{"compound": "magnesium zinc oxide (Mg3Zn4O7)", "space_group": "Cm", "method": "SevenNet-l3i5 (machine-learned potential)", "K0 [GPa]": 123}
{"compound": "Li4PbSe2I2", "space_group": "P4/mmm", "method": "DFT-PBE", "K0 [GPa]": 23}
{"compound": "Hg3Zn3Se5Te", "space_group": "P3m1", "method": "SevenNet-l3i5 (machine-learned potential)", "K0 [GPa]": 44}
{"compound": "copper silver indium selenide (CuAgIn2Se4)", "space_group": "I-4", "method": "r2SCAN+rVV10", "K0 [GPa]": 60}
{"compound": "Pd4SiGe3", "space_group": "Pm", "method": "MACE-MPA-0 (machine-learned potential)", "K0 [GPa]": 116}
{"compound": "SnSi3O8", "space_group": "C2", "method": "DFT-PBEsol", "K0 [GPa]": 11}
{"compound": "Mg6SiSn2", "space_group": "Immm", "method": "PET-OMat-S (machine-learned potential)", "K0 [GPa]": 45}
{"compound": "ordered PbS0.125Se0.375Te0.5", "space_group": "C2/m", "method": "DFT-PBEsol", "K0 [GPa]": 50}